With r²SCAN, we obtain for aluminium nitride (space group F-43m) (tensile loading in the [100] direction, uniaxial stress state) (remark: past the first instability in r2SCAN) a strain energy at 22.5% tensile strain of 413.8 meV/atom, a strain energy at 25% tensile strain of 513.9 meV/atom, a strain energy at 27.5% tensile strain of 623.3 meV/atom, a strain energy at 30% tensile strain of 741.4 meV/atom, a strain energy at 32.5% tensile strain of 867.1 meV/atom and a strain energy at 35% tensile strain of 999.6 meV/atom.
With r²SCAN, we obtain for trisilicon tetranitride (space group P31c) (α-Si3N4-type structure, pulled along [0001], all other stress components zero) a strain energy at 30% tensile strain of 763.1 meV/atom.
Calculations on titanium monoaluminide (space group P4/mmm) (L1_0 structure, uniaxial strain normal to (110), lateral lattice fixed) with r²SCAN (remark: past the first instability in r2SCAN) yield a strain energy at 30% tensile strain of 472.4 meV/atom, a strain energy at 33% tensile strain of 535.6 meV/atom, a strain energy at 36% tensile strain of 598.3 meV/atom and a strain energy at 39% tensile strain of 660.5 meV/atom.